DFT results

According to RPBE on rescaled PBEsol geometries, the [1-210] step (for a miscut toward (10-10)) on the (10-11) surface of ruthenium [No. 194] (unreconstructed, terrace ending in a close pair of planes, one layer high, from the vicinal (20-21) surface with terraces 8.5 Å wide, second lowest-energy edge termination in PBEsol, whose least coordinated atom is Ru with 6 neighbours) (remark: the same calculation in r2SCAN+rVV10 missed its lab check; depends on the convention for the terraces' area, here their perpendicular projection) has a formation energy per step-edge period of 681 meV and a formation energy per unit length of step edge of 249.7 meV/Å. At the RPBE on rescaled PBEsol geometries level, the step edge parallel to [1-10] between (110) terraces of ruthenium aluminide [No. 221] (unreconstructed, one layer high, from the vicinal (2 2 -1) surface with terraces 6.0 Å wide, second lowest-energy edge termination in PBEsol at midway chemical potentials, whose least coordinated atom is Ru with 7 neighbours, with 0.5 fewer Al atoms per period than the crystal and its terraces would have) (remark: the same calculation in r2SCAN+rVV10 missed its lab check) shows a ledge energy per edge period with μ at the mean of its pure-element bounds of 1459 meV, a step line energy at the midpoint of the chemical potential range bounded by the pure elements of 341.6 meV/Å, a ledge energy per edge period in equilibrium with a pure ruthenium reservoir of 1145 meV and a ledge energy per edge period in equilibrium with a pure aluminum reservoir of 1774 meV. According to LDA on rescaled PBEsol geometries, the A step (close-packed, with a square microfacet) on the (111) surface of Al3Sc (L12 structure, unreconstructed, one layer high, from the vicinal (112) surface with terraces 6.7 Å wide, second lowest-energy edge termination in PBEsol at midway chemical potentials, whose least coordinated atom is Al with 7 neighbours, with 0.33 fewer Sc atoms per period than the crystal and its terraces would have) (remark: the same calculation in r2SCAN+rVV10 missed its lab check) has a ledge energy per edge period with μ at the mean of its pure-element bounds of 804 meV, a step line energy at the midpoint of the chemical potential range bounded by the pure elements of 140.8 meV/Å, a ledge energy per edge period in equilibrium with a pure aluminum reservoir of 472 meV and a ledge energy per edge period in equilibrium with a pure scandium reservoir of 1136 meV. According to r2SCAN+rVV10 on rescaled PBEsol geometries, the step edge parallel to [1-10] between (110) terraces of nickel monoaluminide [No. 221] (unreconstructed, one layer high, from the vicinal (2 2 -1) surface with terraces 5.7 Å wide, second lowest-energy edge termination in PBEsol at midway chemical potentials, whose least coordinated atom is Ni with 7 neighbours, with 0.5 fewer Al atoms per period than the crystal and its terraces would have) (remark: this method missed its lab check) has a ledge energy per edge period with μ at the mean of its pure-element bounds of 1008 meV, a step line energy at the midpoint of the chemical potential range bounded by the pure elements of 249.6 meV/Å, a ledge energy per edge period in equilibrium with a pure nickel reservoir of 664 meV and a ledge energy per edge period in equilibrium with a pure aluminum reservoir of 1353 meV. At the LDA on rescaled PBEsol geometries level, the step edge parallel to [1-10] between (110) terraces of copper [No. 225] (unreconstructed, one layer high, from the vicinal (9 9 -1) surface with terraces 16.1 Å wide) (remark: the same calculation in r2SCAN+rVV10 missed its lab check; not converged with the slab's thickness or the k-mesh) shows a formation energy per step-edge period of 6 meV and a formation energy per unit length of step edge of 2.4 meV/Å. According to LDA on rescaled PBEsol geometries, the A step (close-packed, with a square microfacet) on the (111) surface of Ir [Fm-3m] (unreconstructed, one layer high, from the vicinal (557) surface with terraces 13.3 Å wide) (remark: the same calculation in r2SCAN+rVV10 missed its lab check) has a formation energy per step-edge period of 749 meV and a formation energy per unit length of step edge of 276.8 meV/Å. At the RPBE on rescaled PBEsol geometries level, the step edge parallel to [010] between (100) terraces of molybdenum [No. 229] (unreconstructed, one layer high, from the vicinal (301) surface with terraces 4.7 Å wide) (remark: the same calculation in r2SCAN+rVV10 missed its lab check; not converged with the slab's thickness or the k-mesh) shows a formation energy per step-edge period of 56 meV and a formation energy per unit length of step edge of 17.5 meV/Å. According to LDA on rescaled PBEsol geometries, the close-packed A-step edge (square microfacet) on the (111) face of cobalt disilicide (fluorite structure, unreconstructed, terrace ending in a whole Si-Co-Si layer, one layer high, from the vicinal (113) surface with terraces 5.4 Å wide, second lowest-energy edge termination in PBEsol at midway chemical potentials, whose least coordinated atom is Si with 5 neighbours, stoichiometric) (remark: the same calculation in r2SCAN+rVV10 missed its lab check) has a formation energy per step-edge period of 1289 meV and a formation energy per unit length of step edge of 344.7 meV/Å. At the r2SCAN+rVV10 on rescaled PBEsol geometries level, the step edge parallel to [1-11] between (110) terraces of molybdenum disilicide (C11b structure, unreconstructed, one layer high, from the vicinal (2 1 -1) surface with terraces 5.9 Å wide, second lowest-energy edge termination in PBEsol at midway chemical potentials, whose least coordinated atom is Si with 5 neighbours, with 1 more Si atom per period than the crystal and its terraces would have) (remark: this method missed its lab check) shows a ledge energy per edge period with μ at the mean of its pure-element bounds of 933 meV, a step line energy at the midpoint of the chemical potential range bounded by the pure elements of 206.8 meV/Å, a ledge energy per edge period in equilibrium with a pure molybdenum reservoir of 1301 meV and a ledge energy per edge period in equilibrium with a pure silicon reservoir of 566 meV. At the DFT (PBEsol) level, the B step (close-packed, with a triangular microfacet) on the (111) surface of NiSi2 (fluorite structure, unreconstructed, terrace ending in a whole Si-Ni-Si layer, one layer high, from the vicinal (110) surface with terraces 4.4 Å wide, third lowest-energy edge termination in PBEsol at midway chemical potentials, whose least coordinated atom is Si with 3 neighbours, with 1 more Si atom per period than the crystal and its terraces would have) (remark: the same calculation in r2SCAN+rVV10 missed its lab check) shows a ledge energy per edge period with μ at the mean of its pure-element bounds of 1453 meV, a step line energy at the midpoint of the chemical potential range bounded by the pure elements of 381.2 meV/Å, a ledge energy per edge period in equilibrium with a pure nickel reservoir of 1791 meV and a ledge energy per edge period in equilibrium with a pure silicon reservoir of 1115 meV. At the r2SCAN+rVV10 on rescaled PBEsol geometries level, the step edge parallel to [1-10] between (110) terraces of tantalum [No. 229] (unreconstructed, one layer high, from the vicinal (5 5 -2) surface with terraces 8.2 Å wide) (remark: this method missed its lab check; run without spin, though a magnetic state lies lower) shows a formation energy per step-edge period of 958 meV and a formation energy per unit length of step edge of 205.0 meV/Å. At the DFT (PBEsol) level, the step edge parallel to [3-31] between (110) terraces of tungsten disilicide (C11b structure, unreconstructed, one layer high, from the vicinal (4 3 -3) surface with terraces 7.9 Å wide) (remark: the same calculation in r2SCAN+rVV10 missed its lab check) shows a formation energy per step-edge period of 1076 meV and a formation energy per unit length of step edge of 137.2 meV/Å. At the LDA on rescaled PBEsol geometries level, the step edge parallel to [011] between (100) terraces of titanium nitride [No. 225] (unreconstructed, one layer high, from the vicinal (7 -1 1) surface with terraces 10.4 Å wide, second lowest-energy edge termination in PBEsol at midway chemical potentials, whose least coordinated atom is Ti with 3 neighbours, with 0.5 fewer N atoms per period than the crystal and its terraces would have) (remark: the same calculation in r2SCAN+rVV10 missed its lab check) shows a ledge energy per edge period with μ at the mean of its pure-element bounds of 1464 meV, a step line energy at the midpoint of the chemical potential range bounded by the pure elements of 495.2 meV/Å, a ledge energy per edge period in equilibrium with a pure titanium reservoir of 375 meV and a ledge energy per edge period in equilibrium with a pure nitrogen reservoir of 2553 meV. According to DFT (PBEsol), the step edge parallel to [001] between (110) terraces of tungsten [No. 229] (unreconstructed, one layer high, from the vicinal (320) surface with terraces 11.2 Å wide) (remark: the same calculation in r2SCAN+rVV10 missed its lab check) has a formation energy per step-edge period of 941 meV and a formation energy per unit length of step edge of 298.1 meV/Å. At the RPBE on rescaled PBEsol geometries level, the step edge parallel to [011] between (100) terraces of aluminum [No. 225] (unreconstructed, one layer high, from the vicinal (11 -1 1) surface with terraces 15.6 Å wide) (remark: the same calculation in r2SCAN+rVV10 missed its lab check; not converged with the slab's thickness or the k-mesh) shows a formation energy per step-edge period of 99 meV and a formation energy per unit length of step edge of 34.6 meV/Å.